Simulation summary

Formula & Case & Functional & Mean length of the bonds between Cu and the ligand's endocyclic N [Å] & Mean bond length ⟨Cu–OH⟩ [Å] & Mean Cu–O(aqua) distance [Å] & no. of H-bonds donated to outer H₂O & Number of H-bonds accepted by the solute from the outer waters \\
\hline
[Cu(CH$_2$N$_5$)(OH)(H$_2$O)$_3$] (solvent: water) & square pyramidal, doublet, ligand bound by 1 ring N; ligand, in any protonation state: 5-aminotetrazolate & B3LYP-D4/C-PCM with 12 explicit outer waters & 2.019 & 1.938 & 2.150 & 6 & 7 \\